First-principles data

Calculations on SiH2I2* → SiHI2* + H* on the Si-terminated CoSi2(111) surface with 1.3 iPr-amd/nm² preadsorbed (1.49 nm² cell, iPr-amd: N,N'-diisopropylacetamidinate) with r2SCAN+rVV10//rev-vdW-DF2 (remark: the same calculation in rev-vdW-DF2 missed its lab check on clean surfaces' barriers; the barrier may be too low, as DFT didn't follow the whole path) yield a forward barrier E_a,fwd, referenced to the adsorbed reactant of 0.52 eV, an E_a,rev (from separately adsorbed products) of 1.59 eV and a transition-state energy relative to the gas-phase reactant of -0.01 eV.